According to G0W0@ωB97X-D3(BJ)//ωB97X-D3(BJ), gaseous Rh(iPr-amd)(CO) (name: carbonyl(N,N'-diisopropylacetamidinato)rhodium) (remark: not checked against measurements) has an ionisation energy of occupied level 13, counted from the highest, degenerate levels grouped of 13.7 eV, an ionisation energy of occupied level 14, counted from the highest, degenerate levels grouped of 14.3 eV, an ionisation energy of occupied level 15, counted from the highest, degenerate levels grouped of 14.7 eV, an ionisation energy of occupied level 16, counted from the highest, degenerate levels grouped of 15.0 eV, an ionisation energy of occupied level 17, counted from the highest, degenerate levels grouped of 15.0 eV and an ionisation energy of occupied level 18, counted from the highest, degenerate levels grouped of 15.2 eV.
According to optB88-vdW//rev-vdW-DF2, the reaction Ru(C2H5)Cp(CO)2* → Ru(cyclo[CCHCHCHCH])(C2H5)(CO)2* + H* on Ru(0001) precovered with 7.5 NH per nm² (periodic surface cell of 1.59 square nanometres) (remark: the same calculation in rev-vdW-DF2 missed its lab check on clean surfaces' barriers; the layer has a lower arrangement that the search missed) has an Ea from the adsorbed reactant of 0.71 eV, a transition-state energy relative to the gas-phase reactant of -1.20 eV and a coverage-induced shift of the transition-state energy from its clean-surface value, both relative to the gas phase of 1.14 eV.
According to r²SCAN, an added W atom in MoC in P-6m2 (having taken the site of one Mo, which it pushed off) has a Bader charge on W of 1.50 e, a local magnetic moment on W of 0 μ_B, a relaxation volume of 19.3 Å3 and a d_min(W-C) of 2.17 Å.
At the r²SCAN level, an In dangling bond (backed by two P and one O) near the interface of Al2O3 on In-terminated InP(001) (0.4 Å into the InP from interface 2, the lower cation-terminated (001) face of InP against Al2O3, total charge 0, reaction: In-H + H2O → In-OH + H2) (remark: one path at one site in one model; an end point may not be fully relaxed; not checked against measurements) shows a relative energy of the transition structure (zero: neutral passivated defect alone + gaseous H2O) of 0.24 eV and an energy of the final state with respect to the neutral passivated site alone and a free H2O molecule of -0.99 eV.
At the HSE level, the F–Cd complex (F_i–Cd_Ga) in GaN (charge -1, spin 1/2, about C1 symmetry, nucleus: Ga with 4 N at 1.93 to 1.95 Å, 4.54 Å from the atom with the most spin) (remark: the isotropic part lacks core polarization) shows an A_iso(⁶⁹Ga) of 11.5 MHz and an axial hyperfine coupling constant b of ⁶⁹Ga (with A∥ = a + 2b) of 4.39 MHz.
According to HSE, Y on Al's site next to a vacancy of O in α-Al2O3 in R-3c (charge -1, spin 1/2, about C1 symmetry, nucleus: O with 4 Al at 1.84 to 2.05 Å, 2.99 Å from the atom with the most spin) has a ¹⁷O A-tensor eigenvalue of smallest magnitude of -51.2 MHz, a ¹⁷O principal hyperfine coupling constant (middle by magnitude) of -51.5 MHz, a ¹⁷O HFC principal value Aii (greatest in magnitude) of -66.4 MHz and a core spin-polarisation contribution to A_iso(¹⁷O) of 2.93 MHz.
According to PBEsol on r2SCAN+rVV10 geometries, the 6-cation-layer CeO2(100) slab (fluorite, Fm-3m) in vacuum (under +2% biaxial strain, clean surfaces) (remark: not checked against measurements) has a surface energy (mean of both faces, relative to the equally strained crystal) of 1.60 J m-2, an energy relative to the bulk cubic (fluorite, Fm-3m) phase without strain of 567.7 meV per cation, an energy of the equally strained crystal that it was cut from relative to the bulk cubic (fluorite, Fm-3m) phase without strain of 56.0 meV per cation and a magnitude of the vacuum potential step across the slab of 0.00 eV.
According to r2SCAN+rVV10, Hf-doped layered hexagonal Zn0.67Mg0.33O with charge-compensating cation vacancies (Hf on 4.17%, vacancies on 4.17% of cation sites), layers held flat (zero stress, one Zn28Mg16Hf2O48 special quasirandom structure (SQS)) has an effective number of nearest neighbors of O of 4.4 and an average length of bonds to O of 2.027 Å.
According to HSE06 ΔSCF on r2SCAN+rVV10 geometries, a surface Hf atom (bonded to 4 F and 4 O; 2.2 Å below the adsorbate-free surface's top heavy atom) beside intact adsorbed ZnEt2 on fluorinated monoclinic HfO2(-111) surface (18.3 F/nm²) (adsorbed at an areal density of 0.76/nm²) (remark: its lab check passed, but had no case like this; the surface is metastable, as it has a lower form; a bond of the surface opens; less sure, as electrons probably drifted into a level that the hole pulls down; less sure for a transition metal in a compound) has a binding energy offset of the hafnium 4f7/2 photoemission peak from the substrate's own peak of 1.00 eV.
At the HSE level, an O vacancy near the interface of Hf0.5Zr0.5O2/SiO2 on Si(001) (2.1 Å into the amorphous SiO2 from interface 2, the first interface of SiO2 with Hf0.5Zr0.5O2, at a site bonded to 2 Si, Fermi level at the VBM of Si, against O2 molecules) (remark: one site in one model; not checked against measurements) shows a defect formation energy E_f for q = 0 of 5.14 eV.
According to rev-vdW-DF2, Sc(Me-amd)3 adsorbed on Al/Sc-terminated Al3Sc(111) precovered with 15.3 Al per nm² (2.03 nm² cell, Me-amd: N,N'-dimethylacetamidinate) (remark: this method missed its lab check on clean surfaces; the surface itself rearranges; the layer rearranges into a higher form than its reference, and a lower one may exist; it binds differently on the clean surface) has a change in adsorption energy relative to the clean surface (positive = weaker binding) of -0.48 eV.
According to r2SCAN-D4//ωB97X-D3(BJ), the gas-phase dissociative ionization e⁻ + LaCp2Br → LaCpBr + Cp⁺ + 2 e⁻ (remark: not checked against measurements) has a minimum energy thermochemically required for the reaction at 0 K of 12.34 eV.